Simulation summary

crystal & space group & case & theory & remark & result \\
\hline
previously adsorbate-free noncrystalline InGaZnO4 surface carrying 6.9 hydrogen adatoms per square nanometer & - & simulation cell with a 1.16 nm² cross-section parallel to the surface & r²SCAN+rVV10 & a rebuilt layer, which a real surface needn't reach; from a provisional projection; one patch of a glass that a learned potential made & ⟨ICOHP⟩ of intact Ga–O back bonds, before modification, surface Ga sites taking up 1 added H -5.53 eV; bond-averaged ICOHP for intact back bonds from surface Ga with 1 added H to neighboring O, after modification -5.55 eV \\
reaction Al(C2H5)2(acac)* → Al(C2H5)(acac)* + C2H5* on Al/Rh-terminated RhAl(110) & - & acac: acetylacetonate & optB88-vdW//rev-vdW-DF2 & the same calculation in rev-vdW-DF2 missed its lab check; DFT didn't follow the whole path & energy barrier for the surface reaction from the adsorbed initial state 0.43 eV; energy of the activated complex relative to the reactant in the gas phase -1.26 eV \\
zinc blende GaN with In on 41.7% of the cation sites & - & stress-free, one quasi-random Ga28In20N48 cell & HSE06 on r²SCAN+rVV10 geometries & not checked against measurements & energy above the wurtzite phase 12.8 meV per formula unit \\
B2 adsorbate on Rh(211) & - & - & RPBE//rev-vdW-DF2 & the same calculation in rev-vdW-DF2 missed its lab check & E_form using BH3 gas and H2 gas as references -2.55 eV \\
reaction C2H3(g) → CH2C(g) + H(g) & - & parent molecule: vinyl radical & ωB97M-V//ωB97X-D3(BJ) & not checked against measurements & BDE at 0 K 3.24 eV \\
CCCHCHCC* dissociation to CCCHCCC* + H* on the IrAl(110) surface exposing both Al and Ir & - & - & rev-vdW-DF2 & not checked against measurements & surface reaction energy ΔE, each adsorbate in its own cell 0.93 eV \\
Σ31 (651)[-111] symmetric tilt grain boundary in bcc Ta & - & - & DFT (r2SCAN) & may depend on the cell's size & largest cavity radius, center to nearest nucleus 2.05 Å \\
wurtzite-type Al0.75Y0.25N(0001) capacitor with Si-terminated CoSi2(111) electrodes at zero bias & - & 8 cation planes thick, ordered alloy with zigzag chains of the rarer cation, fluorite-type CoSi2 strained to fit the film, abrupt single-domain model, planes counted from the interface that the polarization points away from & r²SCAN+rVV10 & not checked against measurements; an electrode reconstructed & average cation Bader charge in cation layer 1 2.28 e; average cation Bader charge in cation layer 2 2.28 e; average cation Bader charge in cation layer 3 2.28 e; average cation Bader charge in cation layer 4 2.28 e; average cation Bader charge in cation layer 5 2.28 e; average cation Bader charge in cation layer 6 2.28 e \\
HfO2 in the tetragonal P42/nmc structure with Er replacing 12.5% of the cations, charge-balanced by vacancies on 3.12% of the O sites & - & zero pressure, one Hf28Er4O62 SQS & r²SCAN+rVV10 & the tetragonal cell is distorted, and is tetragonal only on average & mass density 10.375 g cm⁻³; effective polar phonon frequency 244 cm-1 \\
SiO2 on Si(001) (model 3) & - & Si dangling bond (backed by three Si, a centre of the Pb family) near the interface, 0.9 Å into the Si from interface 1 & TASK & one site in one model; the same calculation in HSE06 failed its lab check & E(0/-1) − EV, with EV of Si 0.57 eV \\
gas-phase dissociation BCl2(acac)⁻ → BCl2 + acac⁻ & - & acac: acetylacetonato & ωB97M-V//ωB97X-D3(BJ) & not checked against measurements & dissociation energy D_0 4.48 eV \\
carborundum & P63mc & 4H polytype, pure shear stress on the (11-22) plane in the [-1-123] direction & HSE06 on r²SCAN geometries & the same calculation in r2SCAN missed its lab check & theoretical shear strength estimated at the r2SCAN peak-stress strain 35.1 GPa \\
second transition state in the aqueous cleavage of the Ge-N bond of Ge(OH)3-NHGe(OH)3 (a cluster model of the oxidised surface of a nitride of Ge) by F⁻ & - & 3 further explicit waters, etchant at 1 mol/L, associative path; at this point: H transfer & ωB97M-V/SMD//B3LYP-D4 & - & Wiberg bond index (WBI) for the Ge-N bond to the departing group 0.51; intrinsic atomic orbital partial charge on the central germanium atom 1.73 e; IAO-derived partial atomic charge on the N being displaced -0.97 e \\
vitreous Zn2SiO4 & - & reaction Si-O + HF → Si-F + H-O of one molecule with one Si-O bond, at one 1.6 Å bond picked for a low transition state, with the attacked Si bonded to 4 O, and the leaving O to 1 Si and 1 Zn at an angle of 109° to the bond, with the molecule beside it, before it reacts & r²SCAN+rVV10 & a learned potential made the glass; other bonds change too; the molecule is no longer intact at the start & q_Bader(attacked Si) 3.23 e; Bader charge on the leaving O atom -1.49 e; QTAIM charge of the molecule's F atom -0.77 e; Bader charge of the transferred hydrogen 0.70 e \\
unsupported 8-cation-layer (101) slab cleaved from ferroelectric o-Hf0.5Zr0.5O2 (Pca21) & - & polar direction c, Hf/Zr/Hf/Zr plane sequence, each surface loses 3 O and gains as many NH per 37 Å² cell & HSE06 on r²SCAN+rVV10 geometries & not checked against measurements & total energy of the corresponding bulk phase relative to the bulk m-phase (P21/c) 66.5 meV per cation \\
CpH adsorbed on Mo/N-terminated β-Mo2N(001) & - & - & detailed balance with unit sticking on RPBE//rev-vdW-DF2 & the same calculation in rev-vdW-DF2 missed its lab check on binding energies & log10 of the desorption rate constant in s⁻¹ at 200 °C 6.1; log10 of the desorption rate constant in s⁻¹ at 300 °C 8.3; log10 of the desorption rate constant in s⁻¹ at 400 °C 9.8 \\
thermal ALD of MoSi2 on Si-terminated tetragonal MoSi2(112) from Mo(C6H6)2, then SiH3N(CH3)2 & - & doses: 10 Pa for 2 s then 100 Pa for 10 s, with 5 s purges & a mean-field microkinetic model on rev-vdW-DF2 (worse than guessing on published processes) & this model missed its lab check; the model has no sink for the precursor's carbon, so any that stays limits growth; saturation is unsure, as dense layers rebuild the surface; no growth of MoSi2, with solid SiC favoured; that may be false, as this functional puts deposition too far uphill; the lack of growth may be false, as a ligand can't leave in the model & net number of Mo atoms deposited per unit area per cycle at 200 °C 0.00 atoms/nm²; net number of Si atoms deposited per unit area per cycle at 200 °C 0.00 atoms/nm² \\
gaseous Ru(OH)2 & - & name: dihydroxoruthenium & r²SCAN-D4//ωB97X-D3(BJ) & not checked against measurements; a ground state's spin is unsure & adiabatic ionization energy 8.43 eV \\
the gas-phase dissociative electron attachment e⁻ + TiCp(NH2) → Ti(NH2) + Cp⁻ & - & - & ωB97M-V//ωB97X-D3(BJ) & not checked against measurements & Eth (thermochemical, 0 K) 2.61 eV \\
amorphous ternary oxide containing indium and zinc in a mole ratio of 5 to 1 & - & O atom (neighbours In at 2.02 Å (which has 5 O), In at 2.09 Å (5 O), In at 2.10 Å (3 O); 2.88 Å from the defect) at an O vacancy (charge 0; the missing O was bonded to 1 In and 2 Zn; nearest metals In at 1.7 Å, Zn at 1.7 Å, Zn at 2.6 Å, In at 3.5 Å and In at 3.6 Å) & HSE06 ΔSCF on r²SCAN geometries & not checked against measurements; a learned potential made the glass & oxygen 1s core-level binding energy minus its mean value in the film without defects 0.05 eV \\
Nb-substituted SrHfO3 perovskite (2 Nb replacing Hf, 1 Sr vacancy, 8-f.u. cell) & - & minimum-energy configuration among those sampled, fully optimized, P1 symmetry, a ≤ b ≤ c in pseudocubic notation & DFT-PBEsol & the same calculation in PBEsol on the r2SCAN+rVV10 structure missed its lab check & ε∞,aa 4.69; optical dielectric constant along the b axis 4.67; c-axis electronic dielectric constant 4.73 \\
SiF4 on an amorphous HfO2 film surface with [OH] = 6.7 nm⁻² & - & molecularly adsorbed at 0.84 per nm² & r²SCAN+rVV10 & one small patch, and a learned potential made the glass & shortest F(adsorbate)-Hf(surface) bond length 2.17 Å; shortest Si(adsorbate)-O(surface) bond length 1.80 Å; minimum H-bond length, surface O-H···F (H···acceptor distance) 1.63 Å; largest Si-F bond length change upon adsorption 0.237 Å \\
gaseous ZnMe(OPh) & - & name: methyl(phenoxo)zinc & binary-encounter-Bethe (BEB) theory on Hartree-Fock orbitals with an ωB97M-V threshold & not checked against measurements & electron-impact ionization rate constant (Maxwellian EEDF, Te = 2 eV) 8.3e-16 m³/s; electron-impact ionization rate constant (Maxwellian EEDF, Te = 3 eV) 5.1e-15 m³/s; electron-impact ionization rate constant (Maxwellian EEDF, Te = 5 eV) 2.8e-14 m³/s; electron-impact ionization rate constant (Maxwellian EEDF, Te = 10 eV) 1.3e-13 m³/s \\
wurtzite GaN with Zr on 6.25% of the cation sites and compensating vacancies on 2.08% of the cation sites & - & stress-free, one quasi-random Ga44Zr3N48 cell & DFT (LDA) & the same calculation in r2SCAN+rVV10 missed its lab check & high-frequency relative permittivity ε∞ perpendicular to c 5.89; optical dielectric constant along the c-axis 6.06 \\